When ordered Al0.5In0.5GaS3 (R3, No. 146) is calculated with GGA-PBE (remark: doubtful: it includes the strain energy of another functional's geometry), the enthalpy of mixing ΔH_mix from the R3c end members InGaS3 and AlGaS3 is 1.661 meV per atom.